hexagonal Be1 O1 (space group P63mc), hexagonal wurtzite, shear plane (10-10), shear direction [-12-10], cell otherwise free to deform by r2SCAN → distance between the Be-O neighbours that the load stretches most (at 17.5% shear strain) 1.710 Å, distance between the Be-O neighbours that the load stretches most (at 21% shear strain) 1.725 Å, distance between the Be-O neighbours that the load stretches most (at 24.5% shear strain) 1.741 Å, distance between the Be-O neighbours that the load stretches most (at 28% shear strain) 1.756 Å, distance between the Be-O neighbours that the load stretches most (at 31.5% shear strain) 1.770 Å, distance between the Be-O neighbours that the load stretches most (at 35% shear strain) 1.784 Å